First-principles data

At the RPBE//r²SCAN+rVV10 level, the etch step (*O)SiF2(CH3) + HF(g) → *OH + SiF3(CH3)(g) (HF breaking the last Si-O back bond) on α-cristobalite SiO2(101) at a single-silanol coverage of 4.9 groups/nm² (1.63 nm² supercell) (remark: not checked against measurements) shows an adsorption energy before reaction (negative if bound) of -0.28 eV, a reaction energy (from the separated reactants to the separated products) of -0.35 eV, a reaction energy (from the separated reactants to the adsorbed products, before desorption) of -0.29 eV and a desorption energy of the gaseous product of -0.06 eV.
At the HSE06-D3(BJ)//r²SCAN+rVV10 level, the reaction N-H* + Mg(EtCp)2 → N-Mg(EtCp)* + EtCpH (first ligand exchange) on β-phase Si3N4(0001) at coverages of 6.0 NH2 nm⁻² and 6.0 NH nm⁻² (1.50 nm² surface cell) (remark: not checked against measurements; a ligand has slipped in that state) shows an adsorption energy before reaction (negative if bound) of -0.93 eV.